- Zr2TaSi2 (space group P4/mbm): PBEsol bulk modulus 168 GPa
- CdSb2O6 (space group P312): r2SCAN bulk modulus 150 GPa
- cubic Co27LuMn26 (space group Pm-3m, cubic): r2SCAN bulk modulus 196 GPa
- orthorhombic cesium tetrathioarsenate (space group Pnma, orthorhombic): r²SCAN+rVV10 bulk modulus 19 GPa
- orthorhombic BaSe3Te (space group Pnma, orthorhombic): r²SCAN+rVV10 bulk modulus 45 GPa
- Bi2Mg4O9 (space group P-3c1): PBEsol bulk modulus 133 GPa
- tetragonal Al2Se2Te (space group I41md, tetragonal): r²SCAN+rVV10 bulk modulus 28 GPa
- hexagonal CsN42Nb8Si14Ta13 (space group P-6, hexagonal): r2SCAN bulk modulus 91 GPa
- trigonal tungsten triboride (space group P-3m1, trigonal): r2SCAN bulk modulus 312 GPa
- rhombohedral GeSc2Te (space group R-3m, rhombohedral): r2SCAN bulk modulus 72 GPa
- orthorhombic BiCsMoO6 (space group Pnma, orthorhombic): r²SCAN+U bulk modulus 85 GPa
- CsLu2CuTeSe3 (space group Cmcm): r²SCAN+rVV10 bulk modulus 49 GPa